We ran HISS on P on Si's site near the interface of nitrided SiO2 on 4H-SiC(11-20) (2.2 Å into the 4H-SiC from interface 1) (remark: one site in one model; one charge is only metastable; the same calculation in HSE06 missed its lab check) and found that its E$_{t}$ − E$_{v}$ (+1/-1), 4H-SiC is 3.82 eV.